Simulation summary

## quartz (SiO₂) (P3₂21, no. 154), C–P complex (CO–PSi), charge 0, spin 1/2, about C1 symmetry, nucleus: O with 1 P at 1.57 Å and 1 Si at 1.64 Å, 2.65 Å from the atom with the most spin
hybrid DFT (HSE06) results
p-orbital spin population in the atom's PAW sphere: 0.026 electrons

## alpha-Al₂O₃ (R3̄c, no. 167), C interstitial defect (Cᵢ), charge +3, spin 1/2, about C1 symmetry, nucleus: O with 4 Al at 1.86 to 1.98 Å, 2.44 Å from the atom with the most spin
hybrid DFT (HSE06) results
remark: a lower, rearranged state exists
p-orbital spin population in the atom's PAW sphere: 0.029 electrons

## monoclinic HfO₂ (P2₁/c, no. 14), As replacing Hf (AsHf), charge -2, spin 1/2, about C1 symmetry, nucleus: O with 3 Hf at 2.04 to 2.14 Å, 3.31 Å from the atom with the most spin
hybrid DFT (HSE06) results
remark: this charge is never the stable one
p-orbital spin population in the atom's PAW sphere: 0.013 electrons